{"formula": "cubic double perovskite Sr₂CrReO₆", "case": "biaxially strained by +1.2% in the (110) plane", "xc": "PBEsol", "remark": "doubtful", "N(E) within ~0.2 eV of EF [states/eV per atom]": 0.539, "E(ε) − E(0) [meV atom⁻¹]": 2.989, "average in-plane stress (σxx + σyy)/2 (tensile > 0) [GPa]": 3.766}